First-principles data

With DFT-HSE06, we obtain for the (001) facet of orthorhombic magnesium orthosilicate in Fddd (film thickness 8.1 Å) a mean NN distance of 1.741 angstrom, a slab thickness between the outermost nuclei of 6.877 angstrom and a shortest nearest-neighbor distance of 1.625 angstrom. Calculations on the (100) surface of SrIr2Si2 in I4/mmm (4.1 Å film) with DFT-r2SCAN yield a mean NN distance of 2.480 angstrom, a slab thickness between the outermost nuclei of 2.273 angstrom and a shortest nearest-neighbor distance of 2.309 angstrom. With DFT-PBEsol, we obtain for the (10-10) facet of hexagonal yttrium platinum aluminum silicide (Y3PtAl3Si2) in P-62m (film thickness 17.8 Å) a mean NN distance of 2.710 angstrom, a slab thickness between the outermost nuclei of 16.71 angstrom and a shortest nearest-neighbor distance of 2.589 angstrom. Calculations on the (110) facet of cubic SrMgLaIn intermetallic in F-43m (film thickness 5.6 Å) with DFT-r2SCAN yield a mean NN distance of 3.261 angstrom, a slab thickness between the outermost nuclei of 3.888 angstrom and a shortest nearest-neighbor distance of 3.123 angstrom.